DFT results

LiK$_2$BiF$_6$ [R$\bar{3}$]; DFT (PBEsol) (remark: doubtful); electron effective mass: 1.74 mₑ
MgLu2SiO6 [R-3]; r2SCAN meta-GGA; electron effective mass: 0.43 mₑ
Hf$_2$Se$_4$I$_3$Br [P1]; rVV10; electron effective mass: 0.60 mₑ
MgGa2SnO6 [R3]; EV93; electron effective mass: 0.27 mₑ
Zn$_2$Cd$_4$Te$_5$Se [Cm]; r2SCAN meta-GGA; electron effective mass: 0.10 mₑ
K$_3$AgBr$_3$I [Cm]; DFT (PBEsol); electron effective mass: 0.36 mₑ
Zn$_2$SiO$_4$ (zinc silicate) [I$\bar{4}$2m]; TM; electron effective mass: 0.34 mₑ
PdTl$_2$Br$_6$ [Fm$\bar{3}$m]; r²SCAN+SOC; electron effective mass: 0.40 mₑ
Rb$_2$PbZnF$_6$ [Fm$\bar{3}$m]; DFT-LDA; electron effective mass: 0.71 mₑ
K$_2$MgSiS$_4$ [I$\bar{4}$2m]; TASK; electron effective mass: 0.73 mₑ
CdN$_6$ [C2]; r2SCAN meta-GGA; electron effective mass: 0.79 mₑ
SrAg2S2 [P-3m1]; TASK; electron effective mass: 0.25 mₑ
CsRbTeF$_4$Br$_2$ [I$\bar{4}$m2]; r2SCAN meta-GGA (remark: doubtful); electron effective mass: 0.69 mₑ
BeOsSi [I4mm]; HSE06 hybrid DFT; electron effective mass: 0.50 mₑ
Ca$_2$PdH$_4$ [I4/mmm]; r2SCAN meta-GGA; electron effective mass: 0.24 mₑ
Ba2CuAgCd2S5 [Cm]; r²SCAN+D4; electron effective mass: 0.27 mₑ
Li$_2$GeSe$_3$ [Cc]; HISS (remark: doubtful); electron effective mass: 0.91 mₑ
Ba$_4$PoTe$_3$ [Pm$\bar{3}$m]; optPBE-vdW; electron effective mass: 0.39 mₑ
Fr$_2$PI$_5$ [I4mm]; DFT (PBEsol); electron effective mass: 0.56 mₑ
HgSc4As4S [R3m]; DFT (PBEsol); electron effective mass: 0.36 mₑ
CoIr$_3$Sb$_4$TeSe$_3$ [R3]; MS2; electron effective mass: 0.46 mₑ
Sb$_4$Te$_4$I$_3$Cl [Cm]; PBEsol+D3(BJ); electron effective mass: 0.19 mₑ
CuAuAl$_2$S$_4$ [I$\bar{4}$]; HSE06 hybrid DFT; electron effective mass: 0.22 mₑ
RbCdYBr$_5$Cl [P1]; DFT (PBEsol); electron effective mass: 0.57 mₑ
CsLiSnF$_6$ [P312]; MVS; electron effective mass: 0.78 mₑ
SrAg$_2$SeTe [P3m1]; TASK; electron effective mass: 0.20 mₑ
PtN$_2$O$_2$ [R$\bar{3}$m]; MS2; electron effective mass: 2.43 mₑ
Ga$_5$P$_3$Se$_3$ [Pmm2]; r2SCAN meta-GGA; electron effective mass: 0.22 mₑ
Ba2Sr4ZrO8 [I4/mmm]; SOGGA; electron effective mass: 0.58 mₑ
Ba$_4$Cu$_2$AsP [P2/m]; HISS (remark: doubtful); electron effective mass: 0.36 mₑ
ZnTa2O6 [P42/mnm]; r2SCAN meta-GGA (remark: doubtful); electron effective mass: 1.45 mₑ
BeAg2TiO4 [I-42m]; r2SCAN meta-GGA; electron effective mass: 0.51 mₑ